When adsorbed MoF$_{6}$ on a bare α-Al$_{2}$O$_{3}$ (0001) surface (undissociated, 0.73 molecules/nm²) is calculated with RPBE-D3//r2SCAN+rVV10 (remark: not checked against measurements; partly dissociated, with a bond stretched by over 18%; at best metastable, as a reacted form is lower in r2SCAN+rVV10; a bond of the surface opens), the adsorption energy (negative if bound) is -1.96 eV. We ran HSE06-D3//r2SCAN+rVV10 on adsorbed CF$_{2}$ on a bare α-MoO$_{3}$ (010) surface (undissociated, 0.77 molecules/nm²) (remark: not checked against measurements; electrons probably enter the slab's conduction band, so it's sensitive to the cell and method) and found that its adsorption energy (negative if bound) is -2.08 eV.